transition-state theory on RPBE//r2SCAN+rVV10 run on amorphous SiO2 with 4.1 OH per nm², reaction O-H* + O-SnI3* → (O)2SnI2* + HI (later ligand exchange; following O-H* + SnI4 → O-SnI3* + HI; the grafted Sn is bonded to one O of the surface), 1.45 nm² cell (remark: r2SCAN+rVV10 missed its lab check on barriers; one patch of a glass that a learned potential made) finished: log10 of the barrier-crossing rate constant (k in s⁻¹) at 100 °C = -6.3, log10 of the barrier-crossing rate constant (k in s⁻¹) at 200 °C = -2.3, log10 of the barrier-crossing rate constant (k in s⁻¹) at 300 °C = 0.3, log10 of the barrier-crossing rate constant (k in s⁻¹) at 400 °C = 2.1